Computed values

Crystal	Space group	Case	Functional	Distance between the W-W neighbours that the load stretches most (at 0% tensile strain) [Å]	Distance between the W-W neighbours that the load stretches most (at 1% tensile strain) [Å]	Distance between the W-W neighbours that the load stretches most (at 2.5% tensile strain) [Å]	Distance between the W-W neighbours that the load stretches most (at 5% tensile strain) [Å]	Distance between the W-W neighbours that the load stretches most (at 7.5% tensile strain) [Å]	Distance between the W-W neighbours that the load stretches most (at 10% tensile strain) [Å]
W (wolfram)	Im-3m	ordered alloy with As on 1 of 16 W sites, W<sub>15</sub>As (Pm-3m), neutral cell, [100] uniaxial tension with lateral and shear stresses relaxed	r2SCAN	3.169	3.203	3.253	3.338	3.424	3.512